Simulation summary

2H-MoS₂, C on the S site complexed with a vacancy on the S sublattice, 2H polytype, at the measured lattice, charge -2, C3v symmetry | HSE06 hybrid DFT | average distance between the defect C atom and 3 neighboring Mo atoms: 1.966 Å